DFT results

* 8H-ZnS (P6<sub>3</sub>mc, hexagonal), vanadium-for-Zn substitution (site 2 of 4), 1/24 substitution: r2SCAN net spin magnetisation per cell 3 μ_B, maximum atom-resolved spin moment 2.389 μ_B
* Au<sub>12</sub>CuIn<sub>3</sub> (P4/mmm, tetragonal), neutral vacancy on the In sublattice (site 2 of 2), 32-atom supercell: PBEsol DOS near E<sub>F</sub> (about ±0.4 eV) 0.310 states/eV per atom